Calculated properties

orthorhombic Pt2W [#63]; LDA; density of states within about 0.2 eV of the Fermi level 0.421 states/eV per atom
tetragonal BiSc4Sb3Se4 [#107]; PBEsol; energy of formation -1.12 eV/atom
monoclinic VHfSi2O7 [#5], pressurized to 3 GPa; HISS; calculated band gap 4.37 eV
tetragonal ordered Mg0.2Hg0.8O [#87], at the lattice parameters of MgCd4O5; r2SCAN; density of states within about 0.2 eV of the Fermi level 0.229 states/eV per atom